Compound	Space group	Method	net magnetic moment μ [Bohr magnetons per atom]
HfNbN<sub>2</sub>	R-3m	r²SCAN	0.00